Simulation summary

GaV (P4/mmm, #123)
functional: r2SCAN meta-GGA
stiffness coefficient c66: 22.0 GPa

MoS4W (P-3m1, #164), p-type conduction
functional: r2SCAN + spin-orbit coupling
remark: The undoped crystal's own electrons and holes change the coefficient by 10 μV/K or more up to 10¹⁸ per cm³ at 900 K, and the second set's often at heavier doping and lower temperature too. Those values hang on the gap, and on giving electrons and holes the same relaxation time. r2SCAN usually makes a gap too narrow. HSE06 gives these bands a gap of 1.33 eV
max. power factor/τ (Seebeck magnitude ≥ 100 μV/K, T = 300 K): 2.4 ×10¹⁰ W/(m K² s)
max. power factor/τ (Seebeck magnitude ≥ 100 μV/K, T = 600 K): 8.2 ×10¹⁰ W/(m K² s)
max. power factor/τ (Seebeck magnitude ≥ 100 μV/K, T = 900 K): 21 ×10¹⁰ W/(m K² s)

O6SbScTi (P-31c, #163), tungsten atom occupying an antimony lattice site (W_Sb)
functional: r2SCAN with HSE06 band edges
(+1/0) donor level above the valence band: 3.61 eV
(+1/0) donor level below the conduction band: 0.83 eV

Cr3SeI4Cl3 (P3m1)
functional: r2SCAN + spin-orbit coupling
magnetic anisotropy energy density: -0.31 MJ/m³
MAE: -0.20 meV per magnetic atom

HfNiAu (I4mm), 197Au Mössbauer spectrum
functional: r2SCAN meta-GGA
Au quadrupole splitting: -2.00 mm/s
Vzz at the Au nucleus: -18.9 ×10²¹ V/m²
EFG asymmetry parameter η at the Au site: 0.00

Co8Ir (I4/mmm)
functional: r2SCAN meta-GGA
spectral width of the indefinite-permittivity range: 0.00 eV

AuPd3Sr2Zn4 (P-4m2, #115)
functional: r2SCAN meta-GGA
Vzz at the Au nucleus: 21.6 ×10²¹ V/m²
EFG asymmetry parameter η at the Au site: 0.00

Cr2PdS4 (Fd-3m, #227)
functional: r2SCAN meta-GGA
G: 18.3 GPa
Young's modulus: 51.8 GPa
elastic anisotropy (universal index): 3.4

C14H14F6N2O6S2 (P-1, #2)
functional: r2SCAN+rVV10 shifted to the HSE06 gap
threshold energy for direct absorption of 10 per micrometer: 4.63 eV

BaMnO8S2 (C2/m, #12)
functional: r2SCAN + spin-orbit coupling
magnetic anisotropy energy density: 0.018 MJ/m³

CuC3NH4I (P-1, #2)
functional: GW (G0W0@r2SCAN)
calculated smallest direct gap: 2.88 eV
calculated band gap with SOC: 2.62 eV
calculated min. direct gap (incl. SOC): 2.88 eV

IrPtScZn (Pmmm, #47)
functional: r2SCAN meta-GGA
magnitude of CQ(Ir): 366 MHz
highest Ir NQR frequency: 198 MHz
Vzz at the Pt nucleus: 25.9 ×10²¹ V/m²
EFG asymmetry parameter η at the Pt site: 0.06

FeLa2Mg4Pt (Amm2, #38)
functional: r2SCAN + spin-orbit coupling
orbital moment μL of Fe for spins parallel to the c axis: 0.056 μB

Ba2BiInS5 (Cmc21)
functional: HSE06 + spin-orbit coupling
thermoelectric power of the undoped crystal at 900 K: -152 uV/K

Cu2AuGa (P4/mmm)
functional: r2SCAN meta-GGA
Vzz at the Au nucleus: -8.86 ×10²¹ V/m²
EFG asymmetry parameter η at the Au site: 0.00

Au(SeO3)Cl (P-1), interstitial Au, in equilibrium with the phases into which the crystal would decompose
functional: r2SCAN+rVV10 with HSE06 band edges
remark: further charges may be stable
formation energy (charge +2, Fermi level at VBM): -1.26 eV

rocksalt lead telluride (Fm-3m, #225), tellurium vacancy defect (Vac_Te)
functional: HSE06 hybrid DFT
remark: further charges may be stable
(+2/0) transition level above the valence band: 0.87 eV
(+2/0) transition level below the conduction band: 0.28 eV

F8Ir2Ni (C2/m, #12)
functional: r2SCAN+U
calculated band gap with SOC: 0.39 eV

Co4NiS8 (F-43m, #216)
functional: r2SCAN meta-GGA
remark: The state that began with all its spins parallel has lost its moments, and lies 3.7 meV per spin above this order in r2SCAN, which is far less than parallel spins do in the model. So its spins don't follow the model, and none of these values can be relied on
magnetic ordering temperature in the mean-field approximation: 79 K
paramagnetic Curie temperature θp: -157 K
maximum magnon velocity: 46 km s⁻¹

Pb(001) deposited on LiCl(001)
functional: r2SCAN+rVV10
vertical distance across the interface: 3.57 Å

Ge2S5Sb2 (P-3m1, #164)
functional: r2SCAN + spin-orbit coupling
remark: The undoped crystal's own electrons and holes change the coefficient by 10 μV/K or more up to 10²⁰ per cm³ at 300 K, up to 10²⁰ at 600 K and up to 10²¹ at 900 K, and the second set's often at heavier doping and lower temperature too. Those values, of which some even have their sign reversed, hang on the overlap, and on giving electrons and holes the same relaxation time. r2SCAN can close a real gap. HSE06 gives these bands a gap of 0.07 eV
Seebeck coefficient along c at zero doping and T = 900 K: -19 uV/K

CaHfIrO6 (P-31c, #163), 193Ir nuclear gamma resonance (NGR) spectrum
functional: r2SCAN meta-GGA
Ir quadrupole splitting: 0.10 mm/s
Vzz at the Ir nucleus: 0.61 ×10²¹ V/m²
EFG asymmetry parameter η at the Ir site: 0.31

O6OsScSr2 (P2_1/c, #14), 189Os nuclear gamma resonance (NGR) spectrum
functional: r2SCAN meta-GGA
Mössbauer quadrupole coupling of osmium: 0.58 mm/s
Vzz at the Os nucleus: 0.81 ×10²¹ V/m²
EFG asymmetry parameter η at the Os site: 0.46

emplectite (BiCuS2)
functional: GW (G0W0@r2SCAN)
calculated smallest direct gap: 1.33 eV
Z(VBM): 0.70
Z_CBM: 0.76
calculated band gap with SOC: 0.99 eV
calculated min. direct gap (incl. SOC): 1.12 eV
experimental value: band gap = 1.65 eV (approximate value)